We ran r2SCAN meta-GGA on O-vacancy defect near the interface of an amorphous SiO2 film on amorphous InGaZnO4 (d = 3.1 Å from interface 2 into a-InGaZnO4, first shell 1 Ga / 1 In / 1 Zn) (remark: one site in one model; a metastable level in HSE06; the glass itself may hold the carrier; not converged with the cell's size; a lower structure may be missing; the same calculation in HSE06 missed its lab check) and found that its (+2/+1) charge transition level above the VBM of amorphous InGaZnO4 is 1.49 eV.